Calculated properties

* amorphous Ta33Ti28Te39 oxide: r²SCAN with HSE06's shift (remark: a learned potential made the glass) calculated Tauc band gap 3.810 eV, RI at 633 nm 2.184
* a-Ta0.7Hf0.22Nb0.08O2.39: r²SCAN with HSE06's shift (remark: a learned potential made the glass) calculated Tauc band gap 4.637 eV, RI at 633 nm 2.098
* a-Si0.47Se0.53: r²SCAN with HSE06's shift (remark: a learned potential made the glass; this method failed a lab check: Tauc gap, between like materials) calculated Tauc band gap 1.962 eV
* a-Ge0.47As0.15Te0.38: r²SCAN with HSE06's shift (remark: a learned potential made the glass; this method failed a lab check: Tauc gap, between like materials) calculated Tauc band gap 0.305 eV